Computed values

When PtSbAs in P21/c is calculated with PET-OMAD-S (machine-learned potential), the E$_{f}$ is -0.46 eV/atom.